r2SCAN meta-GGA predicts that the point defect Zr_Al in B3 AlP (net charge +1 e) has a Zr–P distance to the 4 nearest P neighbors of 2.51 Å and a harmonic zirconium–phosphorus stretch constant for the 4 closest phosphorus atoms of 8.9 eV/Å².